orthorhombic GeSi₃W₂(010) surface (Amm2, No. 38), thickness t = 6.9 Å by optB86b-vdW (remark: doubtful: it includes the strain energy of another functional's geometry) => E_surf 2.4 J/m²
CsVBr3 (P63/mmc), (11-20) surface, 14.9 Å film by SevenNet-l3i5 (machine-learned potential) (remark: not the ground state) => E_surf 0.1 J/m²
chalcopyrite CuAlSe2 (I-42d), (110) surface, 10.0 Å film by r2SCAN+D3(BJ)-ATM => E_surf 0.6 J/m²
Pb3Cd2Se5 (C2/m), (010) surface, 6.0 Å film by LDA (remark: doubtful: it includes the strain energy of another functional's geometry) => E_surf 0.3 J/m²
orthorhombic MgO₂Zn(010) surface (Cmmm, No. 65), thickness t = 7.9 Å by rigid-ion Morse (force field) => E_surf 2.9 J/m²
orthorhombic PtSi(010) surface, thickness t = 5.5 Å by AM05 => E_surf 1.8 J/m²
frankdicksonite (BaF₂), (111) face, thickness t = 18.0 Å by PBE => E_surf 0.3 J/m² [lab value: surface energy = 0.28 J/m² ((111) face, cleavage)]
rhombohedral ClHLi₂(11-20) surface (R-3m, No. 166), thickness t = 5.0 Å by r2SCAN => E_surf 0.4 J/m²